DFT results

At the RPBE-D3//r²SCAN+rVV10 level, EtCOOH adsorbed on Si(100)-(2×1), with one H on each dimer atom (intact molecule, surface coverage 0.85 nm^-2) (remark: not checked against measurements; at best metastable, as a reacted form is lower in r2SCAN+rVV10) shows a ΔE_ads (negative means binding) of -0.28 eV.
At the r²SCAN+rVV10//rev-vdW-DF2 level, HN(CH₃)₂ adsorbate on the aluminum-terminated (001) face of θ-CuAl₂ (remark: the same calculation in rev-vdW-DF2 missed its lab check) shows a binding energy to the surface (negative if bound) of -1.32 eV and a reaction energy to form it from the gases CH₄, NH₃ and H₂ of 0.79 eV.
At the r²SCAN+rVV10//rev-vdW-DF2 level, F adatom on the Mo(110) surface with an initial B areal density of 23.2 nm⁻² (lateral cell area: 1.12 nm²) (remark: the same calculation in rev-vdW-DF2 missed its lab check on clean surfaces) shows a binding energy to the surface (negative if bound) of -4.93 eV and an adsorption energy relative to that on the clean surface (positive = destabilized) of 0.22 eV.
At the HSE06-D3//r²SCAN+rVV10 level, Ru(EtCp)2 adsorbed on bare Cu2O(111) (intact molecule, surface coverage 0.81 nm^-2) (remark: not checked against measurements; the surface is metastable, as it has a lower form) shows a ΔE_ads (negative means binding) of -1.89 eV.
At the optB88-vdW//rev-vdW-DF2 level, Hacac adsorbed on Sc/Si-terminated ScSi(010) (axes c < a < b) (Hacac: acetylacetone (enol)) (remark: the same calculation in rev-vdW-DF2 missed its lab check; the program warned about an electronic state) shows a binding energy to the surface (negative if bound) of -2.95 eV and a reaction energy to form it from the gases CH₄, H₂O and H₂ of 2.28 eV.
According to vdW-DF2, CH3COOH adsorbed on clean TiN(100) (intact molecule, surface coverage 0.86 nm^-2) (remark: the same calculation in r2SCAN+rVV10 missed its lab check) has a ΔE_ads (negative means binding) of -0.92 eV.
At the optB88-vdW//rev-vdW-DF2 level, N₂H₄ adsorbed on the Rh(111) surface with 1.9 preadsorbed acetylacetonate ligands per nm² (1.57 nm² cell, acac: acetylacetonate) (remark: the same calculation in rev-vdW-DF2 missed its lab check on clean surfaces) shows a binding energy to the surface (negative if bound) of -2.06 eV.
According to RPA@PBEsol//r²SCAN+rVV10, acetic acid adsorbed on amorphous HfO2 with 6.7 F per nm² (intact molecule, surface coverage 0.84 nm^-2) (remark: not checked against measurements; one small patch, and a learned potential made the glass; the surface is metastable, as it has a lower form; at best metastable, as a reacted form is lower in r2SCAN+rVV10; a bond of the surface opens) has a ΔE_ads (negative means binding) of -1.46 eV.
According to rev-vdW-DF2//r²SCAN+rVV10, SiMe2(NMe2)2 adsorbed on β-Si3N4(0001) with 6.0 F and 6.0 NH per nm² (coverage 0.67 per nm², intact) (remark: not checked against measurements) has a ΔE_ads (negative means binding) of -0.42 eV.
According to rev-vdW-DF2//r²SCAN+rVV10, HF on fluorinated wurtzite ZnO(0001) (5.6 bridging F/nm²) (intact molecule, surface coverage 0.92 nm^-2) (remark: not checked against measurements; the slab has an unscreened polarization field; a bond of the surface opens) has a ΔE_ads (negative means binding) of -0.88 eV.
According to RPBE//rev-vdW-DF2, Si₂H₆ adsorbed on the Ir(111) surface with 3.1 preadsorbed acetylacetonate ligands per nm² (1.61 nm² cell, acac: acetylacetonate) (remark: the same calculation in rev-vdW-DF2 missed its lab check on clean surfaces; it may split as it lands; the layer has a lower arrangement that the search missed; the search may have missed a lower arrangement of the layer) has a binding energy to the surface (negative if bound) of 0.26 eV.
According to rev-vdW-DF2, pyridine adsorbed on Ru(0001), with a quarter layer of O in hcp hollows (2×2) (intact molecule, surface coverage 0.99 nm^-2) (remark: not checked against measurements) has a ΔE_ads (negative means binding) of -1.42 eV.